First-principles data

ordered Si0.5Sn0.5 (P6_3mc, hexagonal)
functional: GFN1-xTB (tight binding)
bulk modulus K: 64 GPa

niobium tungsten silicide (NbW3Si8) (Cmmm, orthorhombic)
functional: WC
remark: doubtful: the k-mesh, or the interpolation on it, may be too coarse
DOS near EF (about ±0.4 eV): 0.236 states/eV per atom

ordered Mg0.5Zn0.5Se (P-4m2, tetragonal)
functional: optB88-vdW
CBM effective mass: 0.13 m0

WC (Fm-3m), -0.5% biaxial strain in the (110) plane
functional: DFT (PBEsol)
DOS near EF (about ±0.2 eV): 0.517 states/eV per atom
E_strained − E_unstrained: 0.909 meV/atom
⟨σ∥⟩ (tension positive): -3.195 GPa

calcium zinc oxide (CaZn5O6) (P3m1, trigonal)
functional: MACE-MPA-0 (machine-learned potential)
remark: without LO-TO splitting
ω_max(Γ): 548 cm-1

barium sodium sulfide (BaNa2S2) (P-3m1, trigonal), lattice fixed to that of BaAg2S2
functional: DFT (PBEsol)
remark: doubtful
hole effective mass (harmonic mean over directions): 0.854 m0

ordered Mg0.5Cd0.5SnO3 (Cm, monoclinic), uniaxially strained by -3% along [100]
functional: PBE0
theoretical energy gap: 3.46 eV

copper scandium gallium oxide (CuScGaO4) (R3m, rhombohedral)
functional: BLYP
remark: doubtful: it includes the strain energy of another functional's geometry
formation energy from the elements: -2.09 eV per atom

VMoO5 (Amm2)
functional: DFT (PBE)
formation energy from the elements: -2.04 eV per atom

Sc3AlN4 (P4/mmm), +2.4% uniaxial strain along [110]
functional: DFT (PBE)
lowest optical phonon frequency at Γ (imaginary shown as negative): -152.5 cm-1

Al3PAs2 (P3m1)
functional: DFT-LDA
CBM effective mass: 0.32 m0

Hf2Ti5N7 (C2/m), C2/m order with 43% unlike pairs
functional: PET-OMat-S (machine-learned potential)
relative energy vs. the C2/m ordering with 52% heteroatomic pairs: -7.876 meV/atom